* amorphous SiO₂ with a surface OH concentration of 4.1 per nm², reaction O-H* + O-Co(iPr-amd)* → (O)2Co* + HiPr-amd (later ligand exchange; following O-H* + Co(iPr-amd)2 → O-Co(iPr-amd)* + HiPr-amd; the grafted Co is bonded to one O of the surface; iPr-amd = N,N'-diisopropylacetamidinato), 1.45 nm² surface cell: RPBE//r2SCAN+rVV10 (remark: not checked against measurements; may be largely strain; one patch of a glass that a learned potential made; the reference surface isn't in its lowest form) ΔE_des of the gaseous product 0.82 eV
* reaction Ir(Me-amd)(CO)2* → Ir(CO)2* + Me-amd* on Ir(111) precovered with 5.6 NH per nm², 1.61 nm² cell, Me-amd: N,N'-dimethylacetamidinate: RPBE//rev-vdW-DF2 (remark: the layer has a lower arrangement that the search missed; the layer rearranges into a higher form than its reference, and a lower one may exist; the search may have missed a lower arrangement of the layer; the reactant is unbound in this method, so this means little) E_a from the adsorbed reactant 0.28 eV
* amorphous As2Se3, one CH4 molecule, at one cell's lowest site, centred 2.57 Å from the nearest atom of the undisturbed glass, closest contact H to Se 2.80 Å: rev-vdW-DF2 on r2SCAN+rVV10 geometries (remark: not checked against measurements; a learned potential made the glass) solution energy E_sol (gas-phase reference, negative = bound) -0.02 eV
* reactant complex of the gas-phase ligand exchange NbH3Cp2 + Al(CH3)3 → NbH3(CH3)Cp + Al(CH3)2Cp, spin singlet: PW6B95-D3(BJ)//ωB97X-D3(BJ) (remark: not checked against measurements) relative enthalpy ΔH at 298 K (isolated reactants taken as zero) -74.8 kJ mol⁻¹
* hydroxylated monoclinic (1̄11) HfO₂ with surface densities of 2.3 × 10¹⁴ cm⁻² terminal OH, 2.3 × 10¹⁴ cm⁻² bridging OH and 2.3 × 10¹⁴ cm⁻² H₂O, C atom (in C4F5; bonded to C and F, and to O of the surface) of reacted hexafluorobutadiene (split into F (on Hf) and C4F5 (on O)), 0.76 nm⁻² coverage: HSE06 ΔSCF on r2SCAN+rVV10 geometries (remark: not checked against measurements; other products may be lower) C 1s BE shift (reference: C attached to C and 2 F in C₄F₆ vapor) -2.85 eV
* adsorbate-free Ru(0001), adsorbed product of the step SiCl4 → SiCl3* + Cl*, 0.99 nm⁻² coverage: r2SCAN on r2SCAN+rVV10 geometries (remark: the product may have lower forms) work function with the adsorbate present 5.03 eV
* Bi monomer on W(211): transition-state theory on PBEsol (remark: the same calculation in r2SCAN+rVV10 missed its lab check on barriers) adatom hop rate per path along the easy diffusion direction at 25 °C 2.7e+06 s⁻¹, adatom hop rate per path along the easy diffusion direction at 100 °C 3.6e+07 s⁻¹, adatom hop rate per path along the easy diffusion direction at 250 °C 6.8e+08 s⁻¹, adatom hop rate per path along the easy diffusion direction at 400 °C 3.5e+09 s⁻¹
* CCF3 adsorbed on Rh(100): rev-vdW-DF2 shortest interfacial C–Rh bond, adsorbate C to surface Rh 2.10 Å, adsorbate C–C bond length 1.52 Å, C-F bond length of the adsorbed species 1.36 Å